When hydroxylated m-ZrO2(-111) (4.5 bridging OH nm⁻²) after exchange of 0.8 OH nm⁻² for F (1.33 nm² slab cell) is calculated with r2SCAN+rVV10 (remark: from a provisional projection), the mean F-Zr ICOHP for added F bonded to 1 Zr is -5.76 eV and the ICOBI bond index of the F–Zr bonds, averaged over added F with Zr coordination number 1 is 0.70.